Simulation summary

- Sn₃Ag₁₂Sb (#25), Mg incorporated on the Ag sublattice (Mg_Ag) (site 3 of 8), x_Mg = 8.33%: r2SCAN lattice parameter a 4.799 Å, unit-cell parameter b 6.009 Å, unit-cell edge length c 10.61 Å, mean dopant-site bond length (CN = 12) 3.002 Å, relative change in mean atomic volume 0.736 %
- Be2Zn4S3Se3 (Cm): PBEsol lattice parameter a 16.43 Å, unit-cell parameter b 3.765 Å, unit-cell edge length c 7.542 Å, ρ_calc 4.480 g/cm³, average nearest-neighbour interatomic distance 2.238 Å, interaxial angle β in the conventional cell 103.3 deg
- Al₄CuAu (#97): PBEsol lattice parameter a 6.150 Å, unit-cell edge length c 5.035 Å
- GaMoAs (#42), Sb incorporated on the As sublattice (Sb_As), 20% Sb-doped, under +0.8% (110) epitaxial strain: PBEsol lattice parameter a 4.690 Å, unit-cell parameter b 4.675 Å, unit-cell edge length c 8.398 Å, mean dopant-site bond length (CN = 14) 2.932 Å, relative change in mean atomic volume 1.350 %